Computed values

Crystal & Space group & Functional & Superconducting T$_c$ for a Coulomb pseudopotential of 0.10 [K] & Superconducting T$_c$ for a Coulomb pseudopotential of 0.16 [K] \\
\hline
tetragonal HfGeS & P4/nmm, #129 & PBEsol with spin–orbit coupling & 0.00 & 0.00 \\
monoclinic Sn$_2$Cu$_2$Sr & C2/m, #12 & DFT (r2SCAN) & 0.44 & 0.00 \\
hexagonal Al$_3$Ta$_5$C & P6$_3$/mcm, #193 & DFT (r2SCAN) & 0.41 & 0.00 \\
tetragonal AlNaSi & P4/nmm, #129 & DFT (r2SCAN) & 0.12 & 0.00 \\
tetragonal In$_2$Ca$_2$Sr$_2$N & I4$_1$/amd, #141 & DFT (r2SCAN) & 0.00 & 0.00 \\
cubic In$_2$Mg$_6$N & Fm$\bar{3}$m, #225 & DFT (r2SCAN) & 0.75 & 0.11 \\
orthorhombic AgPdLa & Pnma, #62 & DFT (r2SCAN) & 0.00 & 0.00 \\
Nb3Ru & Pm-3n & DFT (r2SCAN) & 3.2 & 1.1 \\
hexagonal Al$_3$Zr$_5$C & P6$_3$/mcm, #193 & DFT (r2SCAN) & 7.7 & 5.4 \\
CrB-type RuTh & - & DFT (r2SCAN) & 0.77 & 0.17 \\
Ca3Ni4Ga4 & I-43m & DFT (r2SCAN) & 0.00 & 0.00 \\
hP12-tungsten diboride & P6$_3$/mmc, #194 & PBEsol with spin–orbit coupling & 0.64 & 0.00 \\
Th3P4-type La$_3$Te$_4$ & - & PBEsol with spin–orbit coupling & 3.3 & 1.6 \\
Pd3Bi2S2 & I213 & DFT (r2SCAN) & 0.23 & 0.00 \\
orthorhombic Pt$_2$PdSr$_2$ & Immm, #71 & PBEsol with spin–orbit coupling & 0.00 & 0.00 \\
orthorhombic Cu$_4$Zr$_3$Si$_4$ & Immm, #71 & DFT (r2SCAN) & 1.3 & 0.32 \\
hexagonal Ru$_2$B$_3$ & P6$_3$/mmc, #194 & DFT (r2SCAN) & 0.00 & 0.00 \\
ThNi$_2$H$_2$ & P6/mmm & PBEsol with spin–orbit coupling & 1.3 & 0.35 \\
ScPdSi & Pnma & DFT (r2SCAN) & 3.8 & 1.7 \\
hexagonal Ta$_3$SnS$_6$ & P6$_3$/mcm, #193 & PBEsol with spin–orbit coupling & 0.00 & 0.00 \\
monoclinic Zn$_2$Ba & C2/c, #15 & DFT (r2SCAN) & 2.7 & 1.4 \\
C49 hafnium digermanide & - & PBEsol with spin–orbit coupling & 0.29 & 0.00 \\
tetragonal Co$_4$Nb$_4$Si$_7$ & I4/mmm, #139 & DFT (r2SCAN) & 0.50 & 0.00 \\
monoclinic Ta$_2$Te$_3$ & C2/m, #12 & PBEsol with spin–orbit coupling & 0.67 & 0.12 \\
cubic ZnPtRuHf & F$\bar{4}$3m, #216 & PBEsol with spin–orbit coupling & 0.00 & 0.00 \\
antiperovskite InTi$_3$C & Pm$\bar{3}$m, #221 & DFT (r2SCAN) & 0.00 & 0.00 \\
orthorhombic Ti$_3$SiC & Cmcm, #63 & DFT (r2SCAN) & 1.2 & 0.14 \\
SrPt2 & Fd-3m & DFT (r2SCAN) & 1.9 & 0.67 \\
C15 Ir$_2$Lu & - & PBEsol with spin–orbit coupling & 2.1 & 0.78 \\
AlB2-type niobium diboride & - & DFT (r2SCAN) & 16 & 9.4 \\
CsCl-type TcTi & - & DFT (r2SCAN) & 1.7 & 0.37 \\
orthorhombic Nb$_3$SiC & Cmcm, #63 & DFT (r2SCAN) & 2.2 & 0.54 \\